Computed values

We ran r²SCAN+rVV10 on an isolated Ni adatom on Cu(111) under 1.5% biaxial tensile strain and found that its d(ad–Cu), shortest, most stable site is 2.33 Å, its elevation above the unadsorbed surface's outermost atom at the energetically lowest site is 1.78 Å, its Bader charge at the most stable site is 0.09 e, its absolute Hirshfeld spin moment of the adatom at its most stable site is 1.08 μB and its energy in the hcp hollow less that in the fcc hollow is 0.013 eV.